DFT-r2SCAN predicts that LaCa [R-3m] has a volume per atom of 39.9 Å^3/atom.